Computed values

crystal & space group & functional & result \\
\hline
monoclinic C$_{8}$H$_{5}$LiO$_{4}$ & P2$_{1}$/c, no. 14 & r2SCAN+rVV10 & C$_{46}$ 16.6 GPa \\
Y3Ni4B4N3 & I4/mmm & r2SCAN & average Bader volume of Y 12.8 Å^3; average Bader volume of Ni 11.9 Å^3; average Bader volume of B 6.7 Å^3; average Bader volume of N 13.6 Å^3 \\